Simulation summary

r²SCAN+rVV10 run on H-Ge(100) surface (2×1, 1 H on each dimer atom), etch step (*Ge)2(*GeH)Ge• + Br2(g) → (*Ge)2(*GeH)GeBr + Br(g) (the dangling bond taking Br from Br2), 1.28 nm² cell (remark: other bonds change too; without the halogen atom's spin-orbit coupling) finished: change in zero-point energy from isolated reactants to isolated products = 0.00 eV
r²SCAN+rVV10 run on H-Si(100) surface (2×1, 1 H on each dimer atom), etch step (*Si)2(*SiH)SiH + H2O2(g) → (*Si)(*SiH)SiH(OH) + *Si(OH) (H2O2 breaking the Si-Si back bond; doped with P; P in place of a subsurface Si, two bonds from the site), 1.18 nm² cell (remark: a state is metallic, and so sensitive to the k-mesh; for very heavy doping, and the dopant's effect is uncertain by about 0.1 eV) finished: zero-point energy difference, product minus isolated reactants = 0.07 eV
r²SCAN+rVV10 run on α-cristobalite SiO₂(101) surface with 4.9 single silanol groups/nm², reaction O-AlCl2* + N2H4 → O-AlCl(NHNH2)* + HCl (co-reactant's ligand exchange; following O-H* + AlCl3 → O-AlCl2* + HCl; the grafted Al is bonded to one O and one OH of the surface), 1.63 nm² cell finished: zero-point vibrational energy (ZPVE) correction to the energy of reaction, from separated reactants to separated products = -0.09 eV
r²SCAN+rVV10 run on amorphous Si₃N₄ with NH₂ and NH surface densities of 4.3 and 4.3 nm⁻², etch step (*N)2SiF2 + HF(g) + HF(g) → (*N)SiF3 + *NH + HF(g) (HF breaking the Si-N back bond, with a second HF as the proton's relay; once the site has reacted with 1 HF), at the Si that starts bonded to F at 1.59, F at 1.60, N at 1.71 and N at 1.73 Å, whose 1.71 Å bond breaks, 1.16 nm² cell (remark: its edge-sharing tetrahedra may be unusually reactive; one patch of a glass that a learned potential made; one site of one small amorphous model; the surface is metastable, as it has a lower form) finished: change in zero-point energy from isolated reactants to isolated products = 0.10 eV
r²SCAN+rVV10 run on otherwise bare InN(101̄0), reaction In(CH3)2* + H* → InCH3* + CH4(g) (elimination from an adsorbed fragment; the group's CH3 leaves with the other site's H) at two bonded surface atoms (In-H and N-In(CH3)2), 1.61 nm² cell (remark: the initial surface has a lower form; the surface rearranged as it relaxed) finished: zero-point vibrational energy (ZPVE) correction to the reaction energy for forming the separated products = 0.06 eV
r²SCAN+rVV10 run on otherwise H-passivated Ge(001)-2×1 surface, reaction Cl* + H* → HCl(g) (recombinative desorption) at neighbouring atoms of two dimers in one row (Ge-Cl and Sn-H), 2.56 nm² cell finished: zero-point vibrational energy (ZPVE) correction to the reaction energy for forming the separated products = -0.04 eV
r²SCAN+rVV10 run on amorphous InGaZnO4 with 6.9 OH per nm², reaction O-H* + SnCl4 → O-SnCl3* + HCl (first ligand exchange), 1.16 nm² cell (remark: one patch of a glass that a learned potential made; other bonds change too) finished: zero-point vibrational energy (ZPVE) correction to the energy of reaction, from separated reactants to separated products = -0.12 eV
r²SCAN+rVV10 run on Si₀.₅Ge₀.₅(100)-(2×1) slab with every dimer atom bonded to a single H, etch step F2(g) → 2 F (together on the site's own Si), with the surface's Ge-Si and Si-H parted, and Ge-H formed (the first reaction of F2 near the Si-Ge dimer bond of (*Ge)2(*GeH)SiH), near the site: one Ge atom starts bonded to H at 1.54, Si at 2.40, Si at 2.41, Si at 2.44 Å, 1.22 nm² cell (remark: one random arrangement of the alloy; other bonds change too) finished: difference in zero-point vibrational energy between the product and the separated reactants = 0.06 eV